DFT results

## BaCrS2 (P4/nmm)
PBEsol results
V/N: 23 Å³ per atom